DFT results

| Crystal | Case | Functional | Remark | Distance from the attacked As to the leaving As [Å] | Distance from the attacked As to the molecule's O [Å] | Distance from the molecule's O to the transferred H [Å] | Distance from the leaving As to the transferred H [Å] |
|---|---|---|---|---|---|---|---|
| As2Se3 in the amorphous state | reaction As-As + H2O → As-OH + H-As of one molecule with one As-As bond, at one 2.52 Å bond picked for a low transition state, with the attacked As bonded to 2 Se and 1 As, and the leaving As to 2 Se and 1 As at angles of 86° and 96° to the bond, with the molecule beside it, before it reacts | r2SCAN+rVV10 | a learned potential made the glass | 2.56 | 2.13 | 0.99 | 3.19 |